Calculated properties

Formula; Symmetry; Case; Theory; Remark; Result
gaseous Sc(OMe)2⁻; -; singlet, anion of: dimethoxoscandium; ωB97M-V//ωB97X-D3(BJ); -; relative electronic energy of the triplet (singlet = 0) 0.74 eV
1T-HfS2; P-3m1; Nb on Hf's site; DD-RSH-CAM; "less sure for a partly filled d or f shell; this method missed its lab check"; "charge-state transition level (1+/0) referenced to the VBM 1.09 eV; charge-state transition level (1+/0) under the CBM 0.95 eV; charge-state transition level (0/1−) referenced to the VBM 1.53 eV; charge-state transition level (0/1−) under the CBM 0.52 eV"
amorphous Si3N4 with 4.3×10¹⁴ cm⁻² NH2 and 4.3×10¹⁴ cm⁻² NH; -; "reaction N-H* + MoO2Cl2 → N-MoO2Cl* + HCl at a full inhibitor layer of butylamine (bound by BuNH2 → C4H11N*; 1.7 per nm²), less one molecule per cell,, A = 1.16 nm², P = 10 Pa"; transition-state theory on r²SCAN+rVV10; "not checked against measurements; from a constrained structure, not a true saddle; its edge-sharing tetrahedra may be unusually reactive; one patch of a glass that a learned potential made; the products lie above the transition state; the slab has a lower form; with estimated vibrations"; "log₁₀ of the net reaction rate per surface site (s⁻¹) at 250 °C, side reactions ignored 4.2; log₁₀ of the net reaction rate per surface site (s⁻¹) at 400 °C, side reactions ignored 4.2; log₁₀ of the net reaction rate per surface site (s⁻¹) at 550 °C, side reactions ignored 4.1"
[SiO2(C2H3O2)(OH)]²⁻ in aqueous solution; -; "tetrahedral, singlet, ligand bound by 1 carboxyl O; ligand, in any protonation state: acetate"; ωB97M-V/SMD//B3LYP-D4 with 12 explicit outer waters; -; intrinsic atomic orbital charge summed over the explicit outer waters -0.71 e
polar orthorhombic (Pca21) ZrO2 with Ba on 9.38% of the cation sites and compensating vacancies on 4.69% of the O sites; -; stress-free, one quasi-random Zr29Ba3O61 cell; LDA; "not checked against measurements; the polar phase is strongly distorted"; orientationally averaged ε_∞ 5.35
4-atom Au cluster on the bare GaN(10-10) surface; -; adsorbed without reacting with the surface; HSE06+D3(BJ)//r²SCAN+rVV10; "the same calculation in r2SCAN+rVV10 missed its lab check; a larger cell may hold a lower, longer shape"; energy of the heaped or upright form less the flat-lying form 0.01 eV
W (110), bare; -; "reaction HfCp(NMe2)3 → Hf(C5H5)(NMe2)2* + NMe2* (HfCp(NMe2)3 = (cyclopentadienyl)tris(dimethylamido)hafnium) at a full inhibitor layer of HCOOH (bound by HCOOH → CHO2* + ½ H2; 7.4 per nm²), A = 1.48 nm², P = 10 Pa"; transition-state theory on r²SCAN+rVV10; "not checked against measurements; from a constrained structure, not a true saddle; the inhibitors move aside, over an unknown barrier; with estimated vibrations"; "base-10 logarithm of the Arrhenius A factor for reaction from the adsorbed precursor state in s⁻¹ at 250 °C 13.1; log k (base 10, k in s⁻¹) for the surface reaction from the adsorbed state at 250 °C -33.3"
2×1-reconstructed Si(001), otherwise H-terminated; -; "reaction SiH3CH3(g) → SiH2CH3* + H* (dissociative adsorption; SiH2CH3 goes to the Ge atom and H to the Si atom) at the two atoms of one dimer (bare Si and bare Ge), lateral cell area of 2.36 nm²"; transition-state theory on ωB97M-V//r²SCAN+rVV10 with a CCSD(T) cluster correction; r2SCAN+rVV10 missed its lab check on barriers; "common logarithm of the rate constant in s⁻¹ for the adsorbed reactant to cross the barrier at 800 °C 10.0; common logarithm of the rate constant in s⁻¹ for the adsorbed reactant to cross the barrier at 1000 °C 10.3"
reconstructed, initially bare β-Ga2O3(010) surface with 5.1 HF/nm² adsorbed; -; A = 1.37 nm² per surface cell; r²SCAN+rVV10; a rebuilt layer, which a real surface needn't reach; "average Bader charge on added H atoms coordinated to 1 O 0.64 e; d(H-O), mean for added H bonded to 1 O 0.981 Å"
gas-phase reaction HfCpCl3 + SiF(OH)(OSiH3)2 → Hf(OSiF(OSiH3)2)Cl3 + CpH; -; "second reactant: a molecular model of a silanol beside a fluoride; surface modeled: silica"; ωB97M-V//ωB97X-D3(BJ); not checked against measurements; "H(products) − H(reactants) at 298 K 9.0 kJ/mol; Gibbs free energy of reaction at 100 °C and 1 bar 22.6 kJ/mol; Gibbs free energy of reaction at 200 °C and 1 bar 26.5 kJ/mol; Gibbs free energy of reaction at 300 °C and 1 bar 30.6 kJ/mol; Gibbs free energy of reaction at 400 °C and 1 bar 34.7 kJ/mol"
gaseous MoOCl⁺; -; triplet, cation of: chlorooxomolybdenum; r²SCAN-D4//ωB97X-D3(BJ); the singlet is spin-contaminated, so the true gap is probably about twice this; electronic energy of the singlet state with respect to the triplet state 0.17 eV
the intermediate in the aqueous oxidation of the Si-Si bond of SiH(OSiH3)(SiH3)-SiH3 (a cluster model of silicon's native oxide) by H2O2; -; "3 further explicit waters, etchant at 1 mol/L, multistep oxidation; at this point: adduct"; B3LYP-D4/C-PCM; -; internuclear distance of the scissile Si–Si bond to the leaving group 2.360 Å
amorphous In-Ga-Zn oxide (In:Ga:Zn = 2:1:1); -; "11 O atoms (those within 4 Å of the defect) at an O vacancy (charge 0; the missing O was bonded to 1 In, 1 Ga and 1 Zn; nearest metals Ga at 1.5 Å, In at 1.9 Å, Zn at 2.5 Å, Ga at 3.4 Å and Zn at 3.5 Å)"; r²SCAN; "not checked against measurements; a learned potential made the glass"; initial-state ⟨E_B(defect) − E_B(no defect)⟩ for the O 1s level of the same atoms -0.06 eV
HF + Ti(OH)3(OSi(OH)3) → Si(OH)4 + TiF(OH)3 (in water); -; solutes in molecular (undissociated) form, 1 M in pure water, implicit solvation only; ωB97M-V/C-PCM//B3LYP-D4; checked against only a few measurements; free-energy change ΔG from reactants to products at 25 °C -42.2 kJ/mol
hydroxylated α-Al2O3(0001), with 15.3 bridging OH per nm²; -; "C atom (in a molecule with no bond to the surface; bonded to 2 H, O and C) of intact adsorbed EtOH, coverage 0.73 per nm²"; HSE06 ΔSCF on r²SCAN+rVV10 geometries; not checked against measurements; core-level C 1s binding-energy shift (relative to C bonded to 2 H, O and C in gaseous EtOH) -1.13 eV
monoclinic (P21/c) HfO2 with Sr on 3.12% of the cation sites and compensating vacancies on 1.56% of the O sites; -; clamped to the polar phase's (111) plane at -1% biaxial strain, in its own lowest orientation, one quasi-random Hf31SrO63 cell; r²SCAN+rVV10; the monoclinic phase is strongly distorted; "mean net Bader charge of Sr 1.59 e; mean net Bader charge of Hf 2.72 e; mean net Bader charge of O -1.37 e"